First-principles data

Formula, Case, Theory, Remark, Result
OH⁻-mediated Si–N bond breaking in the SiF3-NHSi(NH2)3 cluster model of silicon nitride in water, "microsolvated by 3 extra waters, 1 mol/L etchant, associative route", LC-ωPBE-D3(BJ)/SMD//B3LYP-D4, this method missed its lab check; ωB97M-V's Si-N barriers are far below those from measured etch rates, "free energy of activation ΔG_act (25 °C, max. rise from reactants or any prior minimum) 57.7 kJ mol⁻¹; log10(k_Eyring/s⁻¹) per bond at 25 °C with 1 mol/L etchant 2.7"
"OH⁻ cleavage of the Si-O bond in Si(GeH3)3-OH, a cluster model of SiGe, in aqueous solution", "microsolvated by 3 extra waters, 1 mol/L etchant, associative route", PBE0-D3(BJ)/SMD//B3LYP-D4, this method missed its lab check, "free energy of activation ΔG_act (25 °C, max. rise from reactants or any prior minimum) 62.1 kJ mol⁻¹; log10(k_Eyring/s⁻¹) per bond at 25 °C with 1 mol/L etchant 1.9"
aqueous oxidation of the Si-Si bond of SiH2-SiH2 in the ring SiH2(SiH2)5 (a cluster model of amorphous silicon) by peracetic acid, "etchant conc. 1 M, single-step oxidation, 3 added explicit H₂O", ωB97M-V/C-PCM//B3LYP-D4, this method missed its lab check, "free energy of activation ΔG_act (25 °C, max. rise from reactants or any prior minimum) 128.0 kJ mol⁻¹; log10(k_Eyring/s⁻¹) per bond at 25 °C with 1 mol/L etchant -9.6"
oxidation by aqueous ClO⁻ of the Si-Si bond at a (100)-like Si(OH)F-Si edge site of the H-terminated Si10 cage model of silicon, "extra explicit H2O: 3, etchant: 1 M, path: alternative to the lowest found, mechanism: one-step oxidation", ωB97M-V/SMD//B3LYP-D4, "this method missed its lab check; only the oxidant's O transfer was searched, and its Cl transfer may be much faster", "free energy of activation ΔG_act (25 °C, max. rise from reactants or any prior minimum) 34.7 kJ mol⁻¹"